First-principles data

InGaPSb (P3m1), neutral In_Sb, supercell size: 36 atoms, reference: pure elements by rSCAN (remark: doubtful: it includes the strain energy of another functional's geometry) => formation energy 0.87 eV